First-principles data

trigonal Ta<sub>2</sub>NbWC<sub>2</sub> (P3m1, trigonal), neutral tungsten interstitial (W<sub>i</sub>), 24-atom cell
functional: rMS-RPBEl
density of states within about 0.4 eV of the Fermi level: 0.408 states/eV per atom

alpha-Cu<sub>3</sub>V<sub>2</sub>O<sub>8</sub>, iron at the copper position (Fe<sub>Cu</sub>) (5-fold site), 1 in 6
functional: PBEsol+U
remark: doubtful
net spin moment of the cell: 7 μB
largest spin moment on one atom: 4.105 μB

rhombohedral RhPt<sub>4</sub> (R-3m, rhombohedral)
functional: DFT (PBEsol)
volume: 14.7 Å³/atom

trigonal Fe<sub>2</sub>CoNi<sub>3</sub> (P-3m1, trigonal), (10-10) surface plane, 8.5 Å film
functional: DFT (r2SCAN)
remark: doubtful: it includes the strain energy of another functional's geometry
surface energy: 2.40 J/m2

tetragonal Au<sub>2</sub>Zn<sub>2</sub>In (P4/mbm, tetragonal)
functional: PBEsol+SOC
energy of formation: -0.15 eV/atom

orthorhombic In<sub>4</sub>Al<sub>2</sub>P<sub>3</sub>As<sub>3</sub> (Pmm2, orthorhombic), tin at the phosphorus position (Sn<sub>P</sub>) (site 2 of 3), 1 in 6
functional: MS-B86bl
remark: doubtful: it includes the strain energy of another functional's geometry
substitution energy: 1.99 eV

tetragonal ordered In<sub>0.6</sub>Ga<sub>0.4</sub>P (I-4m2, tetragonal), (100) surface plane, 6.0 Å film
functional: hybrid DFT (HSE06)
theoretical smallest direct gap: 1.522 eV

hexagonal Ti<sub>4</sub>AlC<sub>2</sub>S (P-6m2, hexagonal)
functional: DFT-LDA
remark: doubtful: it includes the strain energy of another functional's geometry
energy of formation: -1.12 eV/atom

trigonal ZrW<sub>2</sub>Cr<sub>3</sub>N<sub>6</sub> (P312, trigonal)
functional: hybrid DFT (HSE06)
remark: doubtful
theoretical band gap: 0.00 eV

monoclinic NbMo<sub>4</sub>PtAl<sub>2</sub> (Pm, monoclinic)
functional: DFT (r2SCAN)
volume: 15.5 Å³/atom

tetragonal In<sub>2</sub>PbF<sub>4</sub> (I4/mmm, tetragonal), two-dimensional (2D) nanosheet, 2 layers
functional: DFT-LDA
ionization energy: 4.87 eV

rhombohedral Al<sub>3</sub>GaSbAs<sub>3</sub> (R3m, rhombohedral)
functional: DFT-LDA
hole mass (harmonic mean over directions): 0.166 m_e
energy of mixing from Al3GaSb4 and Al3GaAs4 in the P-43m structure: 24.91 meV/atom

rhombohedral ScGa<sub>2</sub>CrO<sub>6</sub> (R3, rhombohedral)
functional: B3PW91
volume: 10.3 Å³/atom

YLuAu6 (Pmm2)
functional: PET-OMat-S (machine-learned potential)
shear modulus (Hill average): 30.18 GPa
Young's modulus (Hill average): 82.69 GPa
highest zone-centre vibration of the computed cell: 170.0 cm⁻¹
energy of mixing from YAu3 and LuAu3 in the Pmmn structure: 2.011 meV/atom
Poisson's ratio (Hill average): 0.370
longitudinal speed of sound in a polycrystal: 3.104 km/s

cubic KLi<sub>3</sub>Ta<sub>4</sub>O<sub>12</sub> (Im-3, cubic), sulfur at the oxygen position (S<sub>O</sub>), 1 in 24
functional: DFT (PBEsol)
lattice constant a: 7.704 Å
mean distance from the doped site to its 3 nearest neighbours: 2.319 Å
change in volume per atom: 3.781 %

trigonal Rb<sub>2</sub>RhF<sub>6</sub> (P-3m1, trigonal), (11-20) surface plane, 11.8 Å film
functional: WC
net moment: 0.11 μB/atom

tetragonal Hf<sub>2</sub>Pt<sub>2</sub>InSb (I-42d, tetragonal)
functional: DFT (r2SCAN)
lattice constant a: 6.342 Å
lattice constant c: 12.73 Å
density: 12.76 g/cm³
mean distance to the nearest neighbour: 2.738 Å
shortest distance between two atoms: 2.730 Å

Au<sub>2</sub>InSn, (11-20) surface slab, about 8 Å thick (on the ordered crystal's own axes), with Al for the outermost In
functional: HSE03
theoretical band gap: 0.00 eV

tetragonal Rh<sub>4</sub>Ni<sub>3</sub>Ge (I4/mmm, tetragonal), (100) surface plane, 3.8 Å film
functional: DFT (r2SCAN)
net moment: 0.76 μB/atom

Zr3MoRu2Si3 (Cm), neutral Si-on-Ru antisite, 27-atom cell
functional: r2SCAN+D3(BJ)
density of states within about 0.4 eV of the Fermi level: 0.364 states/eV per atom

Pd4Cu3In2 (C2/m)
functional: DFT (r2SCAN)
density of states within about 0.4 eV of the Fermi level: 0.347 states/eV per atom

monoclinic MnS<sub>6</sub>F<sub>2</sub> (C2/m, monoclinic), two-dimensional (2D) nanosheet, 2 layers
functional: HSE06+D3
remark: not the ground state
net moment: 0.56 μB/atom

trigonal RuRh<sub>2</sub>Co<sub>2</sub> (P3m1, trigonal), iron at the cobalt position (Fe<sub>Co</sub>) (next to 12 Co), 25% Fe
functional: PBEsol+SOC
density of states within about 0.4 eV of the Fermi level: 1.357 states/eV per atom
net spin moment of the cell: 7.509 μB
largest spin moment on one atom: 2.561 μB
largest orbital moment on one atom, in size: 0.099 μB

trigonal La<sub>2</sub>Pd<sub>6</sub>B (P-3m1, trigonal), (0001) surface plane, 21.2 Å film
functional: DFT (r2SCAN)
mean distance to the nearest neighbour: 2.329 Å
distance between the film's outermost nuclei: 18.93 Å
shortest distance between two atoms: 2.122 Å